Simulation summary

DFT (r2SCAN) run on wurtzite zinc oxide [P6_3mc], silver–vacancy defect pair (Ag_Zn–Va_O), charge state +1 finished: Bader charge of Zn (mean over 2 atoms 2.6 Å from the defect's centre) = 1.18 e, Bader charge of Zn (one atom 2.7 Å from the defect's centre) = 1.19 e, Bader charge of O (mean over 3 atoms 2.7 Å from the defect's centre) = -1.23 e, Bader charge of Zn (one atom 3.1 Å from the defect's centre) = 1.27 e, Bader charge of O (one atom 3.1 Å from the defect's centre) = -1.25 e, Bader charge of O (mean over 3 atoms 3.3 Å from the defect's centre) = -1.25 e
DFT (r2SCAN) run on IGZO (InGaZnO4) [P2/m], substitutional vanadium impurity at the gallium site, Ga and Zn ordered in rows, charge +2, atom: Zn with 5 O at 1.96 to 2.27 Å, 3.4 Å from the defect finished: Bader charge of Zn (ground state) = 1.35 e, change in the Bader charge of Zn (from the perfect crystal) = 0.02 e